(121) tetragonal AlCuSiTe4 surface (I-4)
functional: r²SCAN+rVV10
remark: may be polar
surface energy per unit area: 0.61 J/m2

(11-22) trigonal Sn2Hf5 surface (P-3m1)
functional: r²SCAN
surface energy per unit area: 1.68 J/m2

(10-17) rhombohedral Mo2Nb3Ta2 surface (R-3m)
functional: r²SCAN
surface energy per unit area: 2.60 J/m2

(0001) trigonal ZnAgCeAs2 surface (P3m1)
functional: r²SCAN+rVV10
remark: may be polar
surface energy per unit area: 0.76 J/m2

Ti4AlCO2 (P63/mmc), (10-12) surface
functional: r²SCAN
surface energy per unit area: 1.91 J/m2

(11-1) monoclinic InPt surface (C2/m)
functional: r²SCAN
surface energy per unit area: 1.07 J/m2

(11-21) hexagonal Rh3LaGe2 surface (P6/mmm)
functional: r²SCAN+rVV10
surface energy per unit area: 1.70 J/m2

(010) orthorhombic CuCaBa surface (Cmcm)
functional: r²SCAN+rVV10
surface energy per unit area: 0.38 J/m2

(201) orthorhombic VSc3N4 surface (Cmmm)
functional: r²SCAN
surface energy per unit area: 1.32 J/m2

(001) monoclinic Pd5Si surface (C2/m)
functional: r²SCAN
surface energy per unit area: 1.57 J/m2

(310) cubic MoNb3 surface (Pm-3n)
functional: r²SCAN
surface energy per unit area: 2.45 J/m2

(331) Heusler GaNbNi2 surface (Fm-3m), nonmagnetic calculation
functional: r²SCAN
surface energy per unit area: 2.05 J/m2

Sc2CdGe2 (P4/mbm), (201) surface
functional: r²SCAN
surface energy per unit area: 1.12 J/m2

(011) orthorhombic Au3Zr surface (Pmmn)
functional: PBEsol
surface energy per unit area: 1.39 J/m2

(201) orthorhombic ThY3As4 surface (Cmmm)
functional: r²SCAN+rVV10
surface energy per unit area: 0.92 J/m2

(110) tetragonal SnBaLi2S4 surface (I-42m)
functional: r²SCAN
surface energy per unit area: 0.56 J/m2